DFT results

Task: estimate the PET-OMat-S (machine-learned potential) result for ordered InP0.2As0.8 (space group R3m).
Answer: incompressibility 50 GPa